DFT results

G0W0@r2SCAN run on CuRhZr2 in No. 225 finished: τ_e at 2 eV (G₀W₀) = 3.35 fs, electron λ_inel (2 eV, G₀W₀) = 1.5 nm, electron λ_inel (5 eV, G₀W₀) = 0.6 nm, τ_h at 2 eV (G₀W₀) = 5.7 fs, hot-hole inelastic mean free path λ_h at 2 eV from one-shot GW = 2.8 nm
G0W0@r2SCAN run on rock-salt HfC in Fm-3m finished: τ_e at 2 eV (G₀W₀) = 16.7 fs, electron λ_inel (2 eV, G₀W₀) = 18.0 nm, electron λ_inel (5 eV, G₀W₀) = 4.13 nm, τ_h at 2 eV (G₀W₀) = 14.4 fs, hot-hole inelastic mean free path λ_h at 2 eV from one-shot GW = 8.2 nm
G0W0@r2SCAN run on AsCuTe in No. 62 finished: τ_e at 2 eV (G₀W₀) = 8.9 fs, electron λ_inel (2 eV, G₀W₀) = 3.1 nm, electron λ_inel (5 eV, G₀W₀) = 1.6 nm, τ_h at 2 eV (G₀W₀) = 6.0 fs, hot-hole inelastic mean free path λ_h at 2 eV from one-shot GW = 1.69 nm
G0W0@r2SCAN run on IrTeY4 in No. 62 finished: τ_e at 2 eV (G₀W₀) = 3.79 fs, electron λ_inel (2 eV, G₀W₀) = 0.7 nm, electron λ_inel (5 eV, G₀W₀) = 0.2 nm, τ_h at 2 eV (G₀W₀) = 4.9 fs, hot-hole inelastic mean free path λ_h at 2 eV from one-shot GW = 1.3 nm